{"formula": "the gas-phase dissociative ionization e⁻ + SiMe2I → SiMe2 + I⁺ + 2 e⁻", "xc": "B2GP-PLYP-D3(BJ)//ωB97X-D3(BJ)", "remark": "not checked against measurements", "0 K thermochemical limit for the reaction [eV]": 12.69}
{"formula": "gas-phase electron–SiClI2 collision process yielding the SiI2⁺ fragment ion, a neutral Cl atom and 2 free electrons", "xc": "ωB97M-V//ωB97X-D3(BJ)", "remark": "not checked against measurements", "0 K thermochemical limit for the reaction [eV]": 11.63}
{"formula": "gas-phase ion-pair formation e⁻ + ZrCl3(NEt2) → ZrCl3⁻ + NEt2⁺ (rearranged) + e⁻", "xc": "B2GP-PLYP-D3(BJ)//ωB97X-D3(BJ)", "remark": "not checked against measurements; a ground state's spin is unsure; spin-contaminated", "0 K thermochemical limit for the reaction [eV]": 7.81}
{"formula": "H⁻ production by DEA to gas-phase GeH2FCl with GeHFCl as the neutral fragment", "xc": "r2SCAN-D4//ωB97X-D3(BJ)", "remark": "not checked against measurements", "0 K thermochemical limit for the reaction [eV]": 2.64}
{"formula": "gas-phase dissociative electron attachment e⁻ + BCl2(OMe) → BCl2⁻ + OCH3", "xc": "B2GP-PLYP-D3(BJ)//ωB97X-D3(BJ)", "remark": "not checked against measurements", "0 K thermochemical limit for the reaction [eV]": 4.57}
{"formula": "gas-phase dissociative ionization e⁻ + Hf(NH2)2(NMe2) → Hf(NH2)2 + NMe2⁺ + 2 e⁻", "xc": "ωB97M-V//ωB97X-D3(BJ)", "remark": "not checked against measurements; the spin-orbit correction may lower a closed shell slightly too much; a ground state's spin is unsure; the ion is taken intact, though it has a lower isomer", "0 K thermochemical limit for the reaction [eV]": 12.52}
{"formula": "I⁻ production by DEA to gas-phase TaCl2I with TaCl2 as the neutral fragment", "xc": "ωB97M-V//ωB97X-D3(BJ)", "remark": "not checked against measurements; a ground state's spin is unsure", "0 K thermochemical limit for the reaction [eV]": 0.35}
{"formula": "the gas-phase dissociative ionization e⁻ + ZrHF → ZrH⁺ + F + 2 e⁻", "xc": "CCSD(T)//ωB97X-D3(BJ)", "remark": "not checked against measurements", "0 K thermochemical limit for the reaction [eV]": 13.43}
{"formula": "FeBr2 + O⁺ + 2e⁻ channel in the electron ionization of gas-phase FeOBr2", "xc": "B2GP-PLYP-D3(BJ)//ωB97X-D3(BJ)", "remark": "not checked against measurements; the double hybrid and the other functionals disagree; spin-contaminated", "0 K thermochemical limit for the reaction [eV]": 15.06}
{"formula": "gas-phase dissociative ionization e⁻ + GeHMeCl → GeHCl + CH3⁺ + 2 e⁻", "xc": "B2GP-PLYP-D3(BJ)//ωB97X-D3(BJ)", "remark": "not checked against measurements", "0 K thermochemical limit for the reaction [eV]": 11.53}
{"formula": "dissociative electron ionisation of an isolated MoO(NH2)2 molecule into MoO(NH2)⁺, neutral NH2 and 2 outgoing electrons", "xc": "r2SCAN-D4//ωB97X-D3(BJ)", "remark": "not checked against measurements; a ground state's spin is unsure", "0 K thermochemical limit for the reaction [eV]": 11.14}
{"formula": "F⁻ production by DEA to gas-phase GeF(OH)2 with Ge(OH)2 as the neutral fragment", "xc": "CCSD(T)//ωB97X-D3(BJ)", "remark": "not checked against measurements", "0 K thermochemical limit for the reaction [eV]": -0.24}
{"formula": "the gas-phase ion-pair formation e⁻ + ReO3Cl → ReO3⁺ + Cl⁻ + e⁻", "xc": "B2GP-PLYP-D3(BJ)//ωB97X-D3(BJ)", "remark": "not checked against measurements", "0 K thermochemical limit for the reaction [eV]": 11.06}
{"formula": "RuO2I⁻ + I dissociation channel of electron attachment to an isolated RuO2I2 molecule", "xc": "r2SCAN-D4//ωB97X-D3(BJ)", "remark": "not checked against measurements", "0 K thermochemical limit for the reaction [eV]": -1.37}
{"formula": "dissociative electron ionisation of an isolated CF3CF=CH2 molecule into F⁺, neutral CH2CFCF2 and 2 outgoing electrons", "case": "parent molecule: 2,3,3,3-tetrafluoropropene", "xc": "B2GP-PLYP-D3(BJ)//ωB97X-D3(BJ)", "remark": "this method's mean absolute error is over its lab check's limit", "0 K thermochemical limit for the reaction [eV]": 22.32}
{"formula": "gas-phase ion-pair dissociation e⁻ + TaH3 → TaH2⁺ + H⁻ + e⁻", "xc": "B2GP-PLYP-D3(BJ)//ωB97X-D3(BJ)", "remark": "not checked against measurements", "0 K thermochemical limit for the reaction [eV]": 9.94}
{"formula": "gas-phase dissociative ionization e⁻ + As(OMe) → As⁺ + OCH3 + 2 e⁻", "xc": "r2SCAN-D4//ωB97X-D3(BJ)", "remark": "not checked against measurements; an atom's spin-orbit lowering may be too small", "0 K thermochemical limit for the reaction [eV]": 12.62}
{"formula": "gas-phase dissociative ionization e⁻ + Al(Me-amd) → Al⁺ + Me-amd + 2 e⁻", "case": "Me-amd: N,N'-dimethylacetamidinato", "xc": "r2SCAN-D4//ωB97X-D3(BJ)", "remark": "not checked against measurements", "0 K thermochemical limit for the reaction [eV]": 10.33}
{"formula": "gas-phase dissociative electron attachment e⁻ + CoCl2(NCMe) → CoCl(NCMe) + Cl⁻", "case": "NCMe: acetonitrile", "xc": "B2GP-PLYP-D3(BJ)//ωB97X-D3(BJ)", "remark": "not checked against measurements", "0 K thermochemical limit for the reaction [eV]": -0.33}
{"formula": "gas-phase dissociative electron attachment e⁻ + SnCl2(NEt2) → SnCl(NEt2) + Cl⁻", "xc": "ωB97M-V//ωB97X-D3(BJ)", "remark": "not checked against measurements", "0 K thermochemical limit for the reaction [eV]": -1.31}
{"formula": "electron-attachment-induced PH3 loss from gas-phase BCl2(PH3) giving BCl2⁻", "xc": "r2SCAN-D4//ωB97X-D3(BJ)", "remark": "not checked against measurements", "0 K thermochemical limit for the reaction [eV]": -0.16}
{"formula": "gas-phase dissociative ionization e⁻ + 4-ClC6H4NH2 → C6H6N⁺ (SMILES Nc1cc[c]cc1) + Cl + 2 e⁻", "case": "parent molecule: 4-chloroaniline", "xc": "CCSD(T)//ωB97X-D3(BJ)", "0 K thermochemical limit for the reaction [eV]": 11.85}
{"formula": "gas-phase ion-pair dissociation e⁻ + NbOF3 → NbF3⁺ + O⁻ + e⁻", "xc": "ωB97M-V//ωB97X-D3(BJ)", "remark": "not checked against measurements; unsure, as CCSD(T) disagrees", "0 K thermochemical limit for the reaction [eV]": 14.45}
{"formula": "the gas-phase dissociative ionization e⁻ + AsCl2(OtBu) → AsCl(OtBu)⁺ + Cl + 2 e⁻", "xc": "r2SCAN-D4//ωB97X-D3(BJ)", "remark": "not checked against measurements", "0 K thermochemical limit for the reaction [eV]": 10.70}